Calculated properties

With MACE-MPA-0 (machine-learned potential), we obtain for Pb2SeTe in P-3m1 a formation energy of -0.4 eV atom⁻¹.

With MS0, we obtain for NaSr2LaS4 in P2/m a formation energy of -2.2 eV atom⁻¹.

With r²SCAN+D3(BJ), we obtain for Na1 P1 S2 in Cc (remark: doubtful: it includes the strain energy of another functional's geometry) a formation energy of -0.8 eV atom⁻¹.

Calculations on Ag2Sc4BiAsSe4 in C222 with r²SCAN yield a formation energy of -1.0 eV atom⁻¹.

With PBEsol, we obtain for Cu1 Ge2 In1 O6 in R3 a formation energy of -1.3 eV atom⁻¹.

With PBEsol, we obtain for MnPt in Pmma a formation energy of -0.2 eV atom⁻¹.

Calculations on NaK3Br4 in Cmmm with PBEsol yield a formation energy of -1.8 eV atom⁻¹.

Calculations on Ga2 Mn1 Se4 in I-4 with WC (remark: doubtful: it includes the strain energy of another functional's geometry) yield a formation energy of -0.5 eV atom⁻¹.